Simulation summary

When the transition state in the aqueous cleavage of Y-O in the Y(OH)F(H₂O)-OY(OH)₂(H₂O) model cluster of Y₂O₃ by the OH⁻ ion (3 further explicit waters, etchant at 1 mol/L, hydrolysis; at this point: Y-O breaks) is calculated with B3LYP-D4/C-PCM, the magnitude of the imaginary frequency is 56 cm-1.
When an In atom (bonded to 5 O; 3.16 Å from the defect) at an O vacancy holding one H (charge -1; as H on metal; the missing O was bonded to 4 In; nearest metals In at 2.0 Å, In at 2.5 Å, In at 2.5 Å, Ga at 2.7 Å and In at 3.2 Å) in amorphous mixed oxide of indium, gallium and zinc in the atomic proportions 10:1:1 is calculated with r²SCAN (remark: such values missed their lab check, which had only other elements; a learned potential made the glass; it may ionize in a larger cell; metals trap two of the electrons, and in HSE06 such forms are almost never as stable as charge +1; includes a lasting rearrangement of the glass), the quadrupole coupling C_Q of ¹¹⁵In is 323 MHz and the field-gradient asymmetry η is 0.54.
When interstitial Si at the core of the pure-edge Lomer dislocation with C core atoms in SiC (F-43m) (Burgers vector 1/2⟨110⟩, line along ⟨110⟩, glide plane (001), core structure: 5/7 ring, one defect per 12.3 Å of line) is calculated with r²SCAN (remark: not checked against measurements; an electronic state is unsure; the crystal between the cell's cores is strongly sheared), the transition level above the bulk valence band (+2/0, at the core) is 0.56 eV, the transition level above the bulk valence band (+3/+2, in the bulk) is 1.28 eV and the transition level above the bulk valence band (+2/0, in the bulk) is 1.42 eV.
We ran HSE06 on a vacancy–yttrium defect pair (v_O–Y_Zr) in hafnium zirconium oxide (HfZrO₄) (Pc) (polar orthorhombic phase, Hf and Zr in alternate (001) planes, charge +2, spin 1/2, on the O site with 1 Hf and 2 Zr at a mean 2.11 Å, about C1 symmetry, nucleus: O with 2 Hf at 2.03 to 2.19 Å and 1 Zr at 2.15 Å, 4.97 Å from the atom with the most spin) and found that its principal ¹⁷O hyperfine value (smallest in size) is 0.15 MHz, its principal ¹⁷O hyperfine value (middle in size) is 0.22 MHz, its principal ¹⁷O hyperfine value (largest in size) is -10.9 MHz and its core-polarization part of the isotropic ¹⁷O hyperfine coupling is 3.04 MHz.